Computed values

Crystal  System  Functional  Remark  ¹¹⁵In quadrupolar coupling constant C_Q [MHz]
a-InGaZnO₄  In atom (bonded to 6 O; 3.66 Å from the defect) at an O vacancy holding one H (charge +1; as H on metal; the missing O was bonded to 2 Ga and 1 Zn; nearest metals Zn at 2.2 Å, Ga at 2.2 Å, Ga at 2.4 Å, Zn at 2.8 Å and Ga at 3.2 Å)  HSE06 on r2SCAN geometries  such values missed their lab check, which had only other elements; a learned potential made the glass  208